Li3Zr3PdPt2Ga3 (Imm2) | GGA-PBEsol (remark: doubtful) | direction-averaged optical dielectric constant 18.49 | mean long-wavelength refractive index 4.300